Calculated properties

| formula | case | functional | remark | result |
|---|---|---|---|---|
| bare (0001) face of beta-Si3N4 | Si atom (in SiH2; bonded to 2 H, and to N and Si of the surface) of reacted Si2H6 (split into SiH2 (on N and Si), H (on Si) and SiH3 (on N and Si)), coverage 0.67 per nm² | r2SCAN ΔSCF on r2SCAN+rVV10 geometries | its lab check passed, but had no case like this; the surface is metastable, as it has a lower form; other products may be lower | Si 2p3/2 BE (vs. E_vac of the adsorbate-free surface, one-point calibration to experiment) 106.23 eV; Si 2p3/2 binding energy shift relative to the substrate peak -0.58 eV; Si 2p3/2 CLS in the initial-state approximation, relative to the substrate peak -0.60 eV; Si 2p3/2 final-state shift vs. the substrate line 0.02 eV |
| bare MgO(100) surface | Si atom (in a molecule with no bond to the surface; bonded to N and 3 C; one of 2 alike) of intact adsorbed SiMe3(NHSiMe3), coverage 0.71 per nm² | r2SCAN ΔSCF on r2SCAN+rVV10 geometries | its lab check passed, but had no case like this | Si 2p3/2 BE (vs. E_vac of the adsorbate-free surface, one-point calibration to experiment) 105.43 eV |
| Ir(111) with a quarter monolayer of O adsorbed at fcc hollows in a (2×2) pattern | Si atom (bonded to 4 Br, and to O and Ir of the surface) of intact adsorbed SiBr4, coverage 0.98 per nm² | r2SCAN ΔSCF on r2SCAN+rVV10 geometries | its lab check passed, but had no case like this; at best metastable, as a reacted form is lower | Si 2p3/2 binding energy (referenced to the Fermi level, calibrated to one measured line) 101.37 eV |
| Si(100)-(2×1), with one F on each dimer atom | surface Si atom (bonded to 3 Si, and to N of the adsorbate; 1.4 Å below the adsorbate-free surface's top heavy atom) beside reacted Ta(NMe2)5 (split into C8H24FN4Ta (with F from the slab, with no bond to the surface) and C2H6N (on Si)), coverage 0.85 per nm² | r2SCAN ΔSCF on r2SCAN+rVV10 geometries | its lab check passed, but had no case like this; other products may be lower; less sure, as electrons probably drifted into a level that the hole pulls down | Si 2p3/2 BE (vs. E_vac of the adsorbate-free surface, one-point calibration to experiment) 106.14 eV; Si 2p3/2 binding energy shift relative to the substrate peak 0.60 eV; Si 2p3/2 final-state shift vs. the substrate line 0.47 eV |